Simulation summary

Crystal, Space group, Method, Result
BeZnTe2, "Pmn21, no. 31", r²SCAN+rVV10, elastic constant (C11) 100 GPa; elastic constant (C12) 38.5 GPa; elastic constant (C13) 24.3 GPa; elastic constant (C22) 105 GPa; elastic constant (C23) 26.4 GPa; elastic constant (C33) 119 GPa
Ta3P6TeO24, "R3, no. 146", r2SCAN meta-GGA, elastic constant (C11) 101 GPa; elastic constant (C12) 39.0 GPa; elastic constant (C13) 36.8 GPa; elastic constant (C33) 58.8 GPa; elastic constant (C44) 35.2 GPa; elastic constant (C14) -12.2 GPa